Computed values

Within DFT (r2SCAN), Br2 Cl2 Ga1 Na1 in Fmm2 is found to have a net magnetic moment μ of 0.0 Bohr magnetons per atom. Within DFT (PBE), the lanthanum silver silicide LaAgSi in I4₁md is found to have a net magnetic moment μ of 0.0 Bohr magnetons per atom. Within r2SCAN+rVV10, mackinawite (FeS) in P4/nmm is found to have an energy difference ΔE = E(AFM) − E(FM) with both states in the same structure of -439.0 meV per magnetic atom, a change in the magnetic energy difference (antiparallel minus parallel) per 1% volume increase of 3.19 meV per magnetic atom, a ratio of local moment magnitudes in the ferromagnetic state to those in the antiferromagnetic state of 1.13, a proportion of the energy gain from antiparallel spin ordering removed by expanding the cell volume by 1% of 0.7 % and an energy difference E_FM − E_AFM at the same geometry of 439 meV per magnetic atom. Within hybrid DFT (HSE06), the lithium manganese chromium oxide Li₂MnCrO₄ in C2/c is found to have a maximum local magnetic moment of 3.28 μB, a net magnetization of 0.00 T and a ferromagnetic stabilization energy relative to the lowest competing magnetic order of -51 meV per magnetic atom.